DFT results

At the r2SCAN+SOC level, Ir₈Nb(110) (space group I4/mmm) (5.8 Å film) (remark: doubtful: it includes the strain energy of another functional's geometry) shows a surface energy of 2.94 J/m².